Simulation summary

formula, symmetry, method, remark, result
As2 S1 Sb4 Se2, C2/m, SevenNet-l3i5 (machine-learned potential), doubtful: it relaxed to a cell whose proportions differ from the given one's by over 8%, G_Hill 8.07 GPa; Young's modulus E in the Hill approximation 21.04 GPa; maximum phonon frequency at Γ (simulation cell) 184.6 cm⁻¹; formation energy referenced to the C2/m phases of Sb4As2Se3 and Sb4As2S3 5.842 meV atom⁻¹; Voigt-Reuss-Hill Poisson ratio ν_VRH 0.304; polycrystalline longitudinal sound velocity 2.334 km s⁻¹
Ga2 Sn1 Te1, I-42d, PBEsol, -, G_Hill 23.54 GPa; Young's modulus E in the Hill approximation 59.72 GPa; elastic stiffness coefficient c11 64.03 GPa; elastic stiffness coefficient c12 33.69 GPa; elastic stiffness coefficient c13 31.51 GPa